Cu7In in Fm-3m, #225 was studied in r²SCAN, where its mean ε2 of the transitions between bands from 800 to 2500 nm equals 21.9, its mean absorption of a small sphere in water from 700 to 1350 nm equals 1.1 μm² per μm³ and its mean absorption of a small sphere in water from 400 to 700 nm equals 28.3 μm² per μm³.

Within r²SCAN, β-Sr2SiO4 in P21/c is found to have a Debye mean of the sound speeds of 3.67 km/s, a highest sound speed in any direction of 6.61 km/s, a lowest sound speed in any direction of 2.75 km/s, an acoustic impedance of a polycrystal of 26.8 MRayl and a least lattice thermal conductivity at 300 K by Cahill's model of 1.04 W/(m K).

RaGeO3 in R-3m was studied in HSE, where its calculated band gap equals 3.2 eV.

The (011) surface plane of BaSmCuS3 in Cmcm, #63 was studied in r²SCAN, where its surface energy equals 0.6 J/m².